| Crystal | Space group | Case | Method | Remark | Result |
|---|---|---|---|---|---|
| Pt5Ni2 | I4/mmm | +0.5% uniaxial strain along [110] | r2SCAN | - | density of states within about 0.2 eV of the Fermi level 1.217 states/eV per atom; spin polarisation near the Fermi level -25.91 %; largest spin moment on one atom 0.827 μB |
| MgNa₄Si₂Se₆ | C2 | under uniaxial strain of -2% in the [100] direction | PBEsol | doubtful | mean electron mass 0.73 electron masses |